{"formula": "Al2GaAs3(010) surface", "sg": "No. 36", "case": "10.4 Å thick film", "xc": "HSE06", "mean nearest-neighbor separation [Å]": 2.419, "z_max − z_min of the slab's atomic positions [Å]": 8.610, "shortest interatomic distance [Å]": 2.350}
{"formula": "InMg2Ba6(100) surface", "sg": "No. 69", "case": "9.1 Å thick film", "xc": "r2SCAN", "mean nearest-neighbor separation [Å]": 3.611, "z_max − z_min of the slab's atomic positions [Å]": 6.187, "shortest interatomic distance [Å]": 3.526}
{"formula": "Ba2CaMoO6", "sg": "C2/m", "case": "(010) surface, 8.8 Å film", "xc": "PBEsol", "mean nearest-neighbor separation [Å]": 2.097, "z_max − z_min of the slab's atomic positions [Å]": 8.393, "shortest interatomic distance [Å]": 1.784}
{"formula": "Zn3Cd2S4Se(100) surface", "sg": "No. 119", "case": "7.9 Å thick film", "xc": "PBEsol", "mean nearest-neighbor separation [Å]": 2.340, "z_max − z_min of the slab's atomic positions [Å]": 6.393, "shortest interatomic distance [Å]": 2.268}
{"formula": "FeMnGe(010) surface", "sg": "No. 59", "case": "5.7 Å thick film", "xc": "r2SCAN", "mean nearest-neighbor separation [Å]": 2.490, "z_max − z_min of the slab's atomic positions [Å]": 4.115, "shortest interatomic distance [Å]": 2.441}
{"formula": "Al5RhIr4(110) surface", "sg": "No. 123", "case": "6.3 Å thick film", "xc": "r2SCAN", "mean nearest-neighbor separation [Å]": 2.552, "z_max − z_min of the slab's atomic positions [Å]": 4.405, "shortest interatomic distance [Å]": 2.515}
{"formula": "MgPb4S2Se3", "sg": "R3m", "case": "(11-20) surface, 6.2 Å film", "xc": "HSE06", "remark": "doubtful: the cells may differ in a second way, such as a distortion that only some of them made, so their differences needn't come from the stated change", "mean nearest-neighbor separation [Å]": 2.648, "z_max − z_min of the slab's atomic positions [Å]": 4.389, "shortest interatomic distance [Å]": 2.358}
{"formula": "Nb2Te3(010) surface", "sg": "No. 11", "case": "7.2 Å thick film", "xc": "r2SCAN", "mean nearest-neighbor separation [Å]": 2.694, "z_max − z_min of the slab's atomic positions [Å]": 6.354, "shortest interatomic distance [Å]": 2.612}
{"formula": "CrBaO4(001) surface", "sg": "No. 63", "case": "7.9 Å thick film", "xc": "HSE06", "mean nearest-neighbor separation [Å]": 1.795, "z_max − z_min of the slab's atomic positions [Å]": 6.536, "shortest interatomic distance [Å]": 1.607}
{"formula": "Nb4C2SiGe(11-20) surface", "sg": "No. 187", "case": "6.4 Å thick film", "xc": "r2SCAN", "mean nearest-neighbor separation [Å]": 2.237, "z_max − z_min of the slab's atomic positions [Å]": 5.027, "shortest interatomic distance [Å]": 2.063}
{"formula": "Zn3Ag3Mg", "case": "(0001) thin film, thickness ≈ 9 Å, indices referred to the ordered cell, Au substituted for the outermost Ag", "xc": "PBEsol", "mean nearest-neighbor separation [Å]": 2.678, "vertical distance between the top and bottom atoms [Å]": 7.149, "d_NN between a substituted site and the rest of the film [Å]": 2.644}
{"formula": "AgRhTi4(110) surface", "sg": "No. 123", "case": "4.2 Å thick film", "xc": "r2SCAN", "mean nearest-neighbor separation [Å]": 2.596, "z_max − z_min of the slab's atomic positions [Å]": 2.052, "shortest interatomic distance [Å]": 2.513}
{"formula": "AlNaI4(100) surface", "sg": "No. 82", "case": "10.7 Å thick film", "xc": "HSE06", "mean nearest-neighbor separation [Å]": 2.636, "z_max − z_min of the slab's atomic positions [Å]": 9.892, "shortest interatomic distance [Å]": 2.520}
{"formula": "GeSc2Te4(100) surface", "sg": "No. 119", "case": "5.9 Å thick film", "xc": "r2SCAN", "mean nearest-neighbor separation [Å]": 2.777, "z_max − z_min of the slab's atomic positions [Å]": 3.774, "shortest interatomic distance [Å]": 2.734}
{"formula": "Ni2LaGeN(100) surface", "sg": "No. 63", "case": "3.7 Å thick film", "xc": "r2SCAN", "mean nearest-neighbor separation [Å]": 2.002, "z_max − z_min of the slab's atomic positions [Å]": 2.361, "shortest interatomic distance [Å]": 1.794}
{"formula": "TiRu2Ge", "sg": "Fm-3m", "case": "(110) surface, 4.3 Å film", "xc": "r2SCAN", "mean nearest-neighbor separation [Å]": 2.478, "z_max − z_min of the slab's atomic positions [Å]": 2.272, "shortest interatomic distance [Å]": 2.446}
{"formula": "tetragonal IrV(101) surface", "case": "17.4 Å thick film", "xc": "r2SCAN", "mean nearest-neighbor separation [Å]": 2.535, "z_max − z_min of the slab's atomic positions [Å]": 15.45, "shortest interatomic distance [Å]": 2.481}
{"formula": "CsAuTe2Se", "sg": "C2/c", "case": "(001) surface, 11.4 Å film", "xc": "HSE06", "mean nearest-neighbor separation [Å]": 2.806, "z_max − z_min of the slab's atomic positions [Å]": 11.10, "shortest interatomic distance [Å]": 2.558}
{"formula": "HfSc5N6(010) surface", "sg": "No. 12", "case": "9.5 Å thick film", "xc": "r2SCAN", "mean nearest-neighbor separation [Å]": 2.130, "z_max − z_min of the slab's atomic positions [Å]": 7.705, "shortest interatomic distance [Å]": 2.094}
{"formula": "SnRh5(010) surface", "sg": "No. 12", "case": "5.8 Å thick film", "xc": "r2SCAN", "mean nearest-neighbor separation [Å]": 2.665, "z_max − z_min of the slab's atomic positions [Å]": 4.303, "shortest interatomic distance [Å]": 2.640}
{"formula": "Sn4CoMn(100) surface", "sg": "No. 97", "case": "6.4 Å thick film", "xc": "PBEsol", "mean nearest-neighbor separation [Å]": 2.574, "z_max − z_min of the slab's atomic positions [Å]": 5.253, "shortest interatomic distance [Å]": 2.538}
{"formula": "AuAg4In", "sg": "C2/m", "case": "(100) surface, 17.3 Å film", "xc": "r2SCAN", "mean nearest-neighbor separation [Å]": 2.857, "z_max − z_min of the slab's atomic positions [Å]": 15.81, "shortest interatomic distance [Å]": 2.830}
{"formula": "Mn4ScP2(100) surface", "sg": "No. 136", "case": "13.5 Å thick film", "xc": "r2SCAN", "remark": "doubtful", "mean nearest-neighbor separation [Å]": 2.302, "z_max − z_min of the slab's atomic positions [Å]": 13.12, "shortest interatomic distance [Å]": 2.205}
{"formula": "Hf2CBi(11-20) surface", "sg": "No. 194", "case": "6.8 Å thick film", "xc": "r2SCAN", "mean nearest-neighbor separation [Å]": 2.398, "z_max − z_min of the slab's atomic positions [Å]": 5.850, "shortest interatomic distance [Å]": 2.174}
{"formula": "Ag2GeS3(010) surface", "sg": "No. 14", "case": "9.7 Å thick film", "xc": "r2SCAN", "mean nearest-neighbor separation [Å]": 2.284, "z_max − z_min of the slab's atomic positions [Å]": 8.082, "shortest interatomic distance [Å]": 2.113}
{"formula": "CdTe", "sg": "Pbca", "case": "(010) surface, 9.2 Å film", "xc": "HSE06", "mean nearest-neighbor separation [Å]": 2.784, "z_max − z_min of the slab's atomic positions [Å]": 7.192, "shortest interatomic distance [Å]": 2.770}
{"formula": "Sc6Si2C(111) surface", "sg": "No. 225", "case": "5.0 Å thick film", "xc": "r2SCAN", "mean nearest-neighbor separation [Å]": 2.372, "z_max − z_min of the slab's atomic positions [Å]": 2.649, "shortest interatomic distance [Å]": 2.207}
{"formula": "Tl2SeI4(101) surface", "sg": "No. 139", "case": "17.6 Å thick film", "xc": "HSE06", "mean nearest-neighbor separation [Å]": 3.017, "z_max − z_min of the slab's atomic positions [Å]": 15.21, "shortest interatomic distance [Å]": 2.735}
{"formula": "MnSrTeO6(11-20) surface", "sg": "No. 149", "case": "10.2 Å thick film", "xc": "HSE06", "mean nearest-neighbor separation [Å]": 1.912, "z_max − z_min of the slab's atomic positions [Å]": 9.737, "shortest interatomic distance [Å]": 1.654}
{"formula": "Sn2AuNi2(11-20) surface", "sg": "No. 156", "case": "4.3 Å thick film", "xc": "r2SCAN", "mean nearest-neighbor separation [Å]": 2.572, "z_max − z_min of the slab's atomic positions [Å]": 2.695, "shortest interatomic distance [Å]": 2.559}
{"formula": "In2Pd7Ba3(100) surface", "sg": "No. 12", "case": "4.7 Å thick film", "xc": "r2SCAN", "mean nearest-neighbor separation [Å]": 2.826, "z_max − z_min of the slab's atomic positions [Å]": 3.556, "shortest interatomic distance [Å]": 2.675}
{"formula": "Sc3Y4(101) surface", "sg": "No. 139", "case": "10.2 Å thick film", "xc": "PBEsol", "mean nearest-neighbor separation [Å]": 3.215, "z_max − z_min of the slab's atomic positions [Å]": 9.730, "shortest interatomic distance [Å]": 3.048}